1. the gas-phase reaction Os(CO)3 → Os(CO)2 + CO: PBE0-D3(BJ) Os-C bond length to the leaving ligand in the reactant 1.913 Å, Σ(Wiberg-Mayer bond orders) to the leaving ligand 1.02, relaxed bond force constant k_relaxed for the bond that dissociates 299 N/m, net Bader charge on the leaving group in the reactant -0.24 e, D_e to unrelaxed fragments 294 kJ mol⁻¹
2. gas-phase reaction Os(CO)4 → Os(CO)3 + CO: PBE0-D3(BJ) Os-C bond length to the leaving ligand in the reactant 1.934 Å, Σ(Wiberg-Mayer bond orders) to the leaving ligand 0.93, relaxed bond force constant k_relaxed for the bond that dissociates 283 N/m, net Bader charge on the leaving group in the reactant -0.18 e, D_e to unrelaxed fragments 246 kJ mol⁻¹